First-principles data

Ru (ruthenium) (#225) | DFT-PBEsol | density: 12.55 g/cm³ | mean distance to the nearest neighbour: 2.664 Å | lattice constant a: 3.768 Å | shortest distance from Ru to another atom: 2.664 Å [measured: Ru (hexagonal, P63/mmc): density = 12.1 g/cm³ (293 K)]
cotunnite-type CaH2 (Pnma), -2.4% biaxial strain in the (010) plane, other dimensions held | DFT-PBE | energy relative to the unstrained cell: 5.055 meV/atom | mean in-plane stress, positive in tension: -2.953 GPa
ordered HfSe0.5Te1.5 (#6) | DFT-r2SCAN | volume: 31.2 Å³ per atom
B2 MgPd | DFT-PBE | density of states within about 0.2 eV of the Fermi level: 0.458 states/eV per atom | mean Fermi velocity: 7.892 10⁵ m/s